1. FeIr₄ [I4/m], dilute Mg impurity: DFT (r2SCAN) solution energy of Mg -0.72 eV, solution energy of Mg at the solubility limit 0.33 eV, change in supercell volume due to one Mg atom 2.5 Å³
2. Nb₃C [Pmmn], dilute Mg impurity: DFT (r2SCAN) solution energy of Mg 1.50 eV, solution energy of Mg at the solubility limit 1.50 eV, change in supercell volume due to one Mg atom 2.3 Å³
3. HfZr3C4 [Pm-3m], dilute Mg solute: DFT (r2SCAN) solution energy of Mg 2.53 eV, solution energy of Mg at the solubility limit 2.53 eV, change in supercell volume due to one Mg atom 0.4 Å³
4. Co13Ga3 [Amm2], dilute Mg solute: DFT (r2SCAN) solution energy of Mg 0.35 eV, solution energy of Mg at the solubility limit 0.59 eV, change in supercell volume due to one Mg atom 2.4 Å³